DFT results

Lu2SbSe2I5 [Pm] was studied in HSE06, where its calculated band gap equals 1.7 eV.
CsBiTe4 [P4/nbm] was studied in r2SCAN+rVV10, where its mass density equals 6.15 g/cm3, its cohesive energy equals 2.68 eV/atom and its total DOS at the Fermi energy equals 0.10 per eV per atom.
Within HSEsol, Tl2SnCl6 [Fm-3m] is found to have a calculated E_g^dir of 3.82 eV, a calculated band gap with SOC of 3.64 eV, a mass density of 5.05 g/cm3 and a decomposition energy ΔE_d (compound minus competing phases) of -55 meV/atom.
LiMnP [P4/nmm] was studied in r2SCAN+rVV10, where its mass density equals 3.18 g/cm3, its decomposition energy ΔE_d (compound minus competing phases) equals -78 meV/atom and its cohesive energy equals 3.63 eV/atom. When it is measured, the density is 3.05 g/cm³ (LiMnP type, measured density).